compound; space group; case; method; remark; surface energy [J/m²]
Ba2Nb2O7 (1 1 0); C2/m; 6.2-Å-thick slab; r²SCAN; -; 0.5
Mg4Y5Zn; P4/mmm; (110) surface, 10.3 Å film; PBEsol; -; 1.1
half-Heusler MnRhSb (1 1 0); -; 4.2-Å-thick slab; PBEsol; -; 1.4
AgInSeTe (0 1 0); Cc; 13.3-Å-thick slab; PET-MAD-S 1.6 (machine-learned potential); -; 0.3
Cs2ZrCl4Br2 (0 0 1); C2/m; 12.2-Å-thick slab; PBEsol; -; 0.0
Y5PdCu4 (1 1 0); P4/mmm; 9.7-Å-thick slab; HISS; doubtful: it includes the strain energy of another functional's geometry; 1.1
monoclinic germanium(IV) oxide (0 0 1); -; 4.4-Å-thick slab; r²SCAN; -; 1.6
LaAg2Zn (10-10); R-3m; 7.9-Å-thick slab; r2SCAN+SOC; doubtful: it includes the strain energy of another functional's geometry; 0.9
Ta2MoGe2Si4; C2; (001) surface, 13.2 Å film; MACE-MPA-0 (machine-learned potential); -; 1.5
CsC2N5; C2/c; (001) surface, 6.0 Å film; HSE06; -; 0.0
Hf2ZrCoCu2Al3; Amm2; (010) surface, 22.3 Å film; HSE06; doubtful: it includes the strain energy of another functional's geometry; 2.0
Pd2Au; C2/c; (001) surface, 4.6 Å film; OFR2; doubtful: it includes the strain energy of another functional's geometry; 1.3
Hf3Zn2 (1 1 0); P4/mmm; 4.6-Å-thick slab; r²SCAN; -; 1.9
CaPt2In (10-10); P6_3/mmc; 3.9-Å-thick slab; PBEsol; -; 1.4
Ti3WRu4 (11-20); R-3m; 4.3-Å-thick slab; HSE12s; doubtful: it includes the strain energy of another functional's geometry; 2.6
Sc2IrAg (1 1 0); Fm-3m; 6.9-Å-thick slab; HSE12s+SOC; doubtful: it includes the strain energy of another functional's geometry; 1.4
K2NaTiOF5; I4mm; (100) surface, 8.8 Å film; SevenNet-l3i5 (machine-learned potential); -; 0.4
LaScAgGa; F-43m; (110) surface, 5.1 Å film; HSE06; doubtful: it includes the strain energy of another functional's geometry; 0.9
SrCa2Te3 (11-20); P-3m1; 13.6-Å-thick slab; PET-OMAD-S (machine-learned potential); -; 0.6
Cs2PdH2 (0 0 1); Pnnm; 10.8-Å-thick slab; PET-OMat-S+D3(BJ) (machine-learned potential); -; 0.2
Au2Cu3In (10-10); P-62m; 17.0-Å-thick slab; PBEsol; doubtful: the cells may differ in a second way, such as a distortion that only some of them made, so their differences needn't come from the stated change; 1.1
BaCoF6 (11-20); R-3m; 10.9-Å-thick slab; HSE06; doubtful: the cell isn't fully relaxed; 0.1
La4CoBi2; I4/mmm; (100) surface, 9.9 Å film; PBEsol; -; 0.8
CaZnGe (11-20); P-6m2; 4.2-Å-thick slab; LDA; doubtful: it includes the strain energy of another functional's geometry; 1.3
MgNi6Ga8 (10-11); R-3; 11.2-Å-thick slab; r2SCAN+rVV10; -; 2.0
Cd2SeTe; Pmn21; (100) surface, 8.9 Å film; BLYP; -; 0.2
Fe2B; I4/mcm; (100) surface, 5.0 Å film; PBEsol; -; 3.7
TiMnRhCo (1 1 0); F-43m; 8.4-Å-thick slab; PBEsol; -; 2.3
Sc4Ge2O (1 0 0); I4/mmm; 4.1-Å-thick slab; PBEsol; -; 1.3
HfPdCu (1 1 0); P4/mmm; 7.1-Å-thick slab; r²SCAN; -; 1.7
Sc5PdGa4 (1 1 0); P4/mmm; 9.4-Å-thick slab; r²SCAN; -; 1.3
Pt2Sn3; R-3c; (10-11) surface, 8.3 Å film; r2SCAN+SOC; doubtful: it includes the strain energy of another functional's geometry; 1.0